Task: estimate the HSE06 result for the neutral rhodium vacancy (V(Rh)) in Rh₃Bi₂S₂ (R3̄m, no. 166) (28 atoms per supercell).
Answer: near-Fermi-level density of states (DOS, window half-width ≈ 0.4 eV) 0.384 states/eV per atom

Q: What does GAM give for Sc₅PAs₄ (Immm, no. 71)?
A: The near-Fermi-level density of states (DOS, window half-width ≈ 0.4 eV) is 0.171 states/eV per atom.

Task: estimate the r²SCAN result for ruthenium on the rhodium site (Ru(Rh)) in CrIr₂Rh (Ama2, no. 40) (1-in-8 replacement) (remark: doubtful).
Answer: near-Fermi-level density of states (DOS, window half-width ≈ 0.4 eV) 0.871 states/eV per atom, spin polarization near E_F 28.73 %, net spin magnetization integrated over the cell 9.378 μ_B and largest single-site spin moment (m_max) 2.392 μ_B

Q: What does WC give for VMoPd (P4/nmm)?
A: The near-Fermi-level density of states (DOS, window half-width ≈ 0.4 eV) is 0.978 states/eV per atom.